r2SCAN meta-GGA run on Ni6PtSb (space group P-6m2) finished: net magnetic moment μ = 0.40 μB per atom
r2SCAN+U run on MnTcCl6 (space group #148) finished: ΔE_f = -1.19 eV atom⁻¹
r2SCAN meta-GGA run on Ag4SrCu2O8 (space group #139) finished: ΔE_f = -0.68 eV atom⁻¹
PET-OMat corrected by r2SCAN, by classical dynamics run on Sm2MoSiO8 (space group I-4m2), temperature: 1200 finished: mean linear thermal expansion coefficient from 300 to 1200 K by molecular dynamics with a DFT-corrected potential = 5.4 ×10⁻⁶ K⁻¹
r2SCAN meta-GGA run on YFe2Ni3 (space group #65) finished: ΔE_f = -0.21 eV atom⁻¹
r2SCAN meta-GGA run on CrV(BO3)2 (space group #148) finished: net magnetic moment μ = 0.50 μB per atom
HSE06 hybrid DFT run on Cs2I5Br (space group #6) finished: net magnetic moment μ = 0.00 μB per atom
r2SCAN meta-GGA run on YCuP2 (space group #129) finished: D_calc = 5.28 g/cc, energy above the lowest-energy combination of other phases = 20 meV/atom, cohesive energy of the solid = 4.68 eV atom⁻¹, DOS at E_F = 0.22 per eV per atom
r2SCAN+rVV10 run on RbSc2F7 (space group #65) finished: net magnetic moment μ = 0.00 μB per atom
r2SCAN+rVV10 run on Ca2Pt3O8 (space group #166) finished: net magnetic moment μ = 0.00 μB per atom
r2SCAN meta-GGA run on Re3BC (space group Cmcm) finished: net magnetic moment μ = 0.00 μB per atom
PBE0 run on Li3AlF6 (space group R3) finished: net magnetic moment μ = 0.00 μB per atom
r2SCAN meta-GGA run on Ca2HgTeO6 (space group P-1) finished: ΔE_f = -1.96 eV atom⁻¹
r2SCAN meta-GGA run on LiSrAlF6 (space group #182) finished: cell volume per atom = 12.7 A^3/atom
r2SCAN0 run on BeHB2O4(OH) (space group #1) finished: calculated energy band gap = 8.46 eV
r2SCAN meta-GGA run on YCo4B4 (space group #137) finished: B_0 = 237 GPa